r2SCAN+U gives MgNiRuO4 (Imma) a volume of 10.9 Å³/atom.

In the lab, CuAl (C2/m) shows a formation enthalpy of -0.212 eV/atom (298 K). r2SCAN meta-GGA predicts that CuAl (Pnma) has a formation energy of -0.21 eV/atom.

r2SCAN+rVV10 gives IrAsS3 (P21) a density of 6.03 g/cm³, an energy above competing phases of 38 meV/atom and a cohesive energy of 4.37 eV/atom.

r2SCAN meta-GGA gives ScCr2Nb3N6 (P63/mcm) a formation energy of -1.35 eV/atom.